With LAK on r2SCAN geometries, we obtain for a Zn atom (bonded to 4 O; 3.86 Å from the defect) at interstitial H (charge -1; as a hydroxyl; nearest metals Zn at 2.4 Å, Zn at 2.5 Å, Zn at 2.7 Å, Zn at 2.8 Å and In at 2.8 Å) in amorphous In-Zn oxide (In:Zn = 1:5) (remark: such values missed their lab check; a learned potential made the glass; it may ionize in a larger cell; metals trap two of the electrons, and in HSE06 such forms are almost never as stable as charge +1; includes a lasting rearrangement of the glass) a quadrupole coupling C_Q of ⁶⁷Zn of 19.3 MHz.
With r2SCAN with semicore states, we obtain for a Zn atom (bonded to 4 O at 1.90 to 2.20 Å) in amorphous In-Zn oxide (In:Zn = 1:2) (defect-free, quenched sample 3) (remark: such values missed their lab check; a learned potential made the glass) a quadrupole coupling C_Q of ⁶⁷Zn of -26.7 MHz.
With LAK on r2SCAN geometries, we obtain for a Zn atom (bonded to 4 O; to 3 O without the defect; 2.40 Å from the defect) at interstitial H (charge -1; as a hydroxyl; nearest metals Zn at 2.3 Å, Zn at 2.4 Å, Zn at 2.4 Å, In at 2.7 Å and Zn at 2.8 Å) in amorphous In-Zn-O with In:Zn = 1:3 (remark: such values missed their lab check; a learned potential made the glass; it may ionize in a larger cell; metals trap two of the electrons, and in HSE06 such forms are almost never as stable as charge +1; includes a lasting rearrangement of the glass) a quadrupole coupling C_Q of ⁶⁷Zn of 30.4 MHz.
With LAK on r2SCAN geometries, we obtain for a Zn atom (bonded to 5 O at 1.96 to 2.42 Å) in amorphous Ga-Zn-O with Ga:Zn = 1:2 (non-defective cell, melt-quench realization 7) (remark: such values missed their lab check; a learned potential made the glass) a quadrupole coupling C_Q of ⁶⁷Zn of -14.3 MHz.
With LAK on r2SCAN geometries, we obtain for a Zn atom (bonded to 5 O at 1.88 to 2.36 Å) in amorphous Ga-Zn oxide (Ga:Zn = 1:5) (defect-free, quenched sample 4) (remark: such values missed their lab check; a learned potential made the glass) a quadrupole coupling C_Q of ⁶⁷Zn of -39.3 MHz.
With LAK on r2SCAN geometries, we obtain for a Zn atom (bonded to 4 O at 1.89 to 2.02 Å) in amorphous In-Zn oxide (In:Zn = 2:1) (defect-free, quenched sample 4) (remark: such values missed their lab check; a learned potential made the glass) a quadrupole coupling C_Q of ⁶⁷Zn of 21.8 MHz.
With HSE06 on r2SCAN geometries, we obtain for a Zn atom (bonded to 4 O; 2.74 Å from the defect) at interstitial H (charge -1; as H on metal; nearest metals In at 1.8 Å, In at 2.0 Å, Zn at 2.4 Å, Zn at 2.7 Å and In at 3.2 Å) in amorphous In-Ga-Zn oxide (In:Ga:Zn = 2:1:2) (remark: such values missed their lab check; a learned potential made the glass; usually not the lowest form at this charge) a quadrupole coupling C_Q of ⁶⁷Zn of -22.7 MHz.
Calculations on a Zn atom (bonded to 4 O; 3.15 Å from the defect) at an O vacancy (charge +2; the missing O was bonded to 2 Ga and 1 Zn; nearest metals Zn at 1.6 Å, Ga at 2.2 Å, Ga at 2.6 Å, Zn at 3.2 Å and Ga at 3.3 Å) in amorphous Ga-Zn-O with Ga:Zn = 1:1 with LAK on r2SCAN geometries (remark: such values missed their lab check; a learned potential made the glass; includes a lasting rearrangement of the glass) yield a quadrupole coupling C_Q of ⁶⁷Zn of 42.2 MHz.
With HSE06 on r2SCAN geometries, we obtain for a Zn atom (bonded to 4 O; 3.66 Å from the defect) at an O vacancy holding two H (charge 0; as two H on metals; the missing O was bonded to 2 Ga and 1 Zn; nearest metals Ga at 1.8 Å, Ga at 1.9 Å, Zn at 2.5 Å, Ga at 2.6 Å and Zn at 3.2 Å) in In-Ga-Zn oxide (amorphous, 1:3:6 metal atomic ratio) (remark: such values missed their lab check; a learned potential made the glass) a quadrupole coupling C_Q of ⁶⁷Zn of 13.0 MHz.
Calculations on a Zn atom (bonded to 4 O at 1.91 to 2.11 Å) in amorphous Ga-Zn-O with Ga:Zn = 2:1 (non-defective cell, melt-quench realization 7) with LAK on r2SCAN geometries (remark: such values missed their lab check; a learned potential made the glass) yield a quadrupole coupling C_Q of ⁶⁷Zn of 34.3 MHz.
With LAK on r2SCAN geometries, we obtain for a Zn atom (bonded to 4 O; 3.24 Å from the defect) at an O vacancy holding one H (charge -1; as H on metal; the missing O was bonded to 1 In and 2 Ga; nearest metals Ga at 1.8 Å, Ga at 2.0 Å, In at 2.5 Å, Zn at 3.3 Å and Ga at 3.4 Å) in In-Ga-Zn oxide (amorphous, 1:4:1 metal atomic ratio) (remark: such values missed their lab check; a learned potential made the glass; it may ionize in a larger cell; metals trap two of the electrons, and in HSE06 such forms are almost never as stable as charge +1) a quadrupole coupling C_Q of ⁶⁷Zn of -25.9 MHz.
Calculations on a Zn atom (bonded to 4 O; 3.72 Å from the defect) at an O vacancy with one H 4.0 Å away (charge -1; as H on metal; the missing O was bonded to 2 In and 1 Ga; the metals nearest to the vacant site are Zn at 1.7 Å, In at 2.0 Å, In at 2.5 Å, Zn at 3.0 Å and Ga at 3.5 Å) in amorphous InGaZnO4 (cooled at 270 K/ps) with HSE06 on r2SCAN geometries (remark: such values missed their lab check; a learned potential made the glass; it may ionize in a larger cell; metals trap two of the electrons, and in HSE06 such forms are almost never as stable as charge +1) yield a quadrupole coupling C_Q of ⁶⁷Zn of -20.0 MHz.
With LAK on r2SCAN geometries, we obtain for a Zn atom (bonded to 4 O; 2.71 Å from the defect) at an O vacancy holding two H (charge +2; as one H on metal and a hydroxyl; the missing O was bonded to 3 In and 1 Zn; nearest metals In at 2.1 Å, In at 2.1 Å, Zn at 2.5 Å, In at 2.6 Å and Zn at 3.2 Å) in In-Ga-Zn oxide (amorphous, 2:1:3 metal atomic ratio) (remark: such values missed their lab check; a learned potential made the glass) a quadrupole coupling C_Q of ⁶⁷Zn of 27.3 MHz.
With LAK on r2SCAN geometries, we obtain for a Zn atom (bonded to 3 O at 1.88 to 1.94 Å) in In-Ga-Zn oxide (amorphous, 3:1:1 metal atomic ratio) (non-defective cell, melt-quench realization 5) (remark: such values missed their lab check; a learned potential made the glass) a quadrupole coupling C_Q of ⁶⁷Zn of 49.2 MHz.
With r2SCAN with semicore states, we obtain for a Zn atom (bonded to 4 O at 1.93 to 2.05 Å) in In-Ga-Zn oxide (amorphous, 1:1:4 metal atomic ratio) (non-defective cell, melt-quench realization 5) (remark: such values missed their lab check; a learned potential made the glass) a quadrupole coupling C_Q of ⁶⁷Zn of 26.1 MHz.
With HSE06 on r2SCAN geometries, we obtain for a Zn atom (bonded to 4 O; 2.66 Å from the defect) at interstitial H (charge -1; as a hydroxyl; nearest metals Zn at 2.5 Å, Zn at 2.5 Å, Zn at 2.7 Å, Ga at 2.8 Å and In at 3.1 Å) in In-Ga-Zn oxide (amorphous, 1:1:2 metal atomic ratio) (remark: such values missed their lab check; a learned potential made the glass; it may ionize in a larger cell; metals trap two of the electrons, and in HSE06 such forms are almost never as stable as charge +1; includes a lasting rearrangement of the glass) a quadrupole coupling C_Q of ⁶⁷Zn of 9.3 MHz.